Computed values

Compound; Symmetry; Theory; Cell volume per atom [Å3/atom]
C4 In3 S4 Sc5; Cm, no. 8; r2SCAN; 15.9
S2 Se2 Sn3; P-1, no. 2; PET-OMat-S (machine-learned potential); 28.2
As2 In3 Sb1; Cmc2_1, no. 36; SevenNet-0+D3(BJ) (machine-learned potential); 30.5
Ge2 Sb2 Sr1; C2/m, no. 12; N12; 27.4